First-principles data

Formula & Symmetry & Case & Functional & Remark & Result & experiment \\
\hline
C12H4F4At2O2 & P-1 & - & DFT (LDA) & doubtful & average electron effective mass 2.50 m_0 & - \\
Ag & Im-3m & - & GW (G0W0@PBE) & - & density of states within about 0.2 eV of the Fermi energy 0.277 states/eV per atom; ⟨v$_F$⟩ 14.08 10⁵ m/s & - \\
SnGeSeTe & R3m & -2% biaxial strain in the (10-10) plane & DFT-HSE06 & - & c-axis lattice parameter 21.33 Å; density ρ 6.123 g/cm^3; mean NN distance 2.810 Å; distance from tellurium to the closest atom in its first coordination shell 2.814 Å; longest Te bond length in the first coordination shell 2.874 Å; out-of-plane strain normal to (10$\bar{1}$0) 1.448 % & - \\
L21 TiCo$_2$Al & - & - & DFT-HSE06 & doubtful & cell volume per atom 12.4 Å^3/atom & - \\
Zr3SSe3Te2 & P3m1 & +2.4% biaxial strain in the (0001) plane & rev-vdW-DF2 & - & density of states within about 0.2 eV of the Fermi energy 0.211 states/eV per atom; strain-induced change in total energy 10.12 meV atom⁻¹; average in-plane stress (tensile positive) 2.507 GPa & - \\
orthorhombic Bi$_2$Se$_3$ & - & -0.75% biaxial strain in the (001) plane & DFT-r2SCAN & - & calculated E$_g$ 1.30 eV & unstrained Bi2Se3 (rhombohedral, R-3m): band gap = 0.3 eV (single crystal) \\
HgMoO$_4$ & C2/c & - & DFT-r2SCAN & - & average electron effective mass 0.77 m_0 & - \\
In4NAs3 & P3m1 & - & DFT-r2SCAN & - & density of states within about 0.2 eV of the Fermi energy 0.076 states/eV per atom; isotropic shear modulus μ (Hill approximation) 25.61 GPa; VRH Young's modulus 67.94 GPa; C$_{11}$ 95.88 GPa; C$_{12}$ 51.49 GPa; C$_{13}$ 41.36 GPa & - \\